At the r2SCAN meta-GGA level, HoH3 (P-3c1) shows a CIELAB lightness of 58, a CIE a* of 1, a CIELAB b* of -5 and a CIELAB chroma C* of 5.
At the r2SCAN meta-GGA level, Au4Y3Ca (R-3m) shows an average atomic basin volume of calcium from Bader analysis of 13.5 Å3, an average atomic basin volume of yttrium from Bader analysis of 15.6 Å3 and an average atomic basin volume of gold from Bader analysis of 31.1 Å3.